Simulation summary

tantalum niobium oxide (TaNbO₅) [P2₁/m, monoclinic], (010) surface, 9.6 Å thick by PBE -> ionization potential 6.13 eV
Zn₄SnGeSi₂O₁₂ [R3, rhombohedral] by LDA -> computed band gap 2.57 eV
SnSb [I-4m2], (100) surface, 12.1 Å film by optB88-vdW -> N(E) within ~0.2 eV of EF 0.463 states/eV per atom
intermetallic CoAl₃ [R3̄m, rhombohedral], (112̄0) surface, 5.6 Å thick by LDA -> N(E) within ~0.2 eV of EF 0.730 states/eV per atom, DOS spin polarization near EF -24.11 %, highest spin moment of any atom 0.846 μB
KScO2 [R-3m], Eu substituting for K, 1 in 7 by LDA -> substitution energy 0.03 eV
Ba₂Si (dibarium silicide) [Fm3̄m, cubic], (111) surface, 13.9 Å thick by HSE06 -> ionization potential 2.17 eV
ordered In₀.₂₅Al₀.₇₅N [P3m1, trigonal], Si_{Al} (site 1 of 3), 1 in every 12 substituted by HSE06 (remark: doubtful) -> net spin magnetisation per cell 0.500 μB, highest spin moment of any atom 0.061 μB
FeB-type titanium monosilicide [Pnma, orthorhombic], (010) surface, 5.5 Å thick by PBE -> work function 4.10 eV
ordered W₀.₆Mo₀.₄ [C2/m, monoclinic], (110) surface, 12.6 Å thick by PBE+rVV10L -> N(E) within ~0.2 eV of EF 0.734 states/eV per atom
TeSe₅ [P1, triclinic], neutral Vac_{Se} (site 2 of 5), 30-atom simulation cell, Se-rich chemical potentials by PBEsol -> defect formation energy 1.15 eV
Ba₂SrPbF₄Cl₂I₂ [Pm, monoclinic] by r²SCAN -> computed band gap 4.38 eV
scandium aluminum nitride (Sc₅AlN₆) [C2/m, monoclinic] by PET-OMAD-S (machine-learned potential) -> formation energy -1.93 eV atom⁻¹
intermetallic TiCu, film with its surfaces parallel to the (100) planes, with a thickness of about 8 Å by LDA -> N(E) within ~0.2 eV of EF 1.026 states/eV per atom
ordered Ta₀.₂₅Nb₀.₇₅ [Fm3̄m, cubic], (110) surface, 4.6 Å thick by PBE -> N(E) within ~0.2 eV of EF 1.286 states/eV per atom
A-type yttrium sesquioxide [P3̄m1, trigonal], N_{O} (6-fold site), N doping level: 11.1% by PBE -> net spin magnetisation per cell 1 μB, highest spin moment of any atom 0.505 μB
MoPBr [P63mc], sheet, 1 layer by MACE-MPA-0 (machine-learned potential) (remark: doubtful: it includes the strain energy of another functional's geometry) -> formation energy -0.14 eV atom⁻¹
Pd₂TeSe₂S, 2D slab by PET-OMAD-S (machine-learned potential) -> formation energy -0.20 eV atom⁻¹
TaNbSb2 [Imm2], (100) surface, 3.7 Å film by LDA -> average nearest-neighbor distance 2.719 Å, film thickness (nucleus to nucleus) 4.994 Å, minimum atomic pair distance r_min 2.665 Å
Pt2SSe2Te [P3m1] by PBE+D3(BJ) -> C33 65.66 GPa, C44 46.67 GPa, Poisson's ratio (Hill) 0.248
Co (cobalt metal) [Fm3̄m, cubic], Nb_{Co}, 1 in every 27 substituted by PBE (remark: doubtful) -> substitution energy 0.33 eV
ordered Ga₀.₂₅Al₀.₇₅As [R3m, rhombohedral], (112̄0) surface, 4.0 Å thick by LDA -> computed Eg (direct) 1.921 eV; vs experiment: bulk Ga0.25Al0.75As (alloy, F-43m): smallest direct gap = 2.42 eV (300 K, Schottky barrier photoresponse)
L12 Fe₃Pd, (111) surface, 8.6 Å thick by PBE -> surface energy 1.84 J/m2
PbSiC₂ [R3m, rhombohedral], (112̄0) surface, 6.8 Å thick by PBEsol -> ionization potential 3.83 eV
intermetallic CuAl₃ [Pm3̄m, cubic] by r²SCAN -> atomic volume 14.7 Å3/atom